Task: estimate the GGA-PBEsol result for VPdAu (Pmmm, no. 47) ((1,1) superlattice).
Answer: mean distance from Au to its 12 nearest neighbours 2.754 Å